Simulation summary

With MACE-MPA-0 (machine-learned potential), we obtain for a sheet of TiSnTeSSe2 an enthalpy of mixing from the two-dimensional end members TiSnS2Se2 and TiSnTe2Se2 of the same structure type of 4.868 meV atom⁻¹.
With MACE-MPA-0 (machine-learned potential), we obtain for a sheet of Ti2Sn2Te3SSe4 (remark: doubtful: the cell and its end members may not have kept one structure) an enthalpy of mixing from the two-dimensional end members TiSnS2Se2 and TiSnTe2Se2 of the same structure type of -4.022 meV atom⁻¹.